Simulation summary

Q: What does rev-vdW-DF2 give for the surface reaction Me-amd(ads) + HCOOH(ads) → HMe-amd(ads) + HCOO(ads) on Ru(10$\bar{1}$5) (HMe-amd: N,N'-dimethylacetamidine, Me-amd: N,N'-dimethylacetamidinate)?
A: The O-H distance in the transition state (breaking bond) is 1.15 Å, the N-H distance in the transition state (forming bond) is 1.41 Å, the magnitude of the transition state's imaginary frequency (rigid slab) is 660 cm-1, the net Bader charge on the adsorbate in the transition state is -0.48 e and the zero-point correction to the forward barrier is -0.07 eV.

Q: What does r2SCAN+rVV10 give for rutile TiO2 with 2 Al for Ti and 1 O vacancy in 16 formula units (lowest arrangement found, (110) film at +1% biaxial strain, space group Cm) (remark: not checked against measurements; the rutile cell can't hold a distortion that may lower it; for one orientation of the dopants)?
A: The strain energy relative to the stress-free cell is 9.7 meV per formula unit and the mean in-plane stress (positive if tensile) is 4.8 GPa.